{"formula": "diamond-cubic Ge", "sg": "Fd-3m", "case": "Re on Ge's site, at the measured lattice, charge -1", "xc": "r2SCAN meta-GGA", "remark": "such values missed their lab check; one k-point can split like atoms by about 0.3 eV", "initial-state chemical shift of the Ge 2p binding energy with respect to the defect-free host, averaged over 4 atoms located 2.4 Å from the center of the defect [eV]": -0.91, "initial-state chemical shift of the Ge 2p binding energy with respect to the defect-free host, averaged over 12 atoms located 4.0 Å from the center of the defect [eV]": -0.29}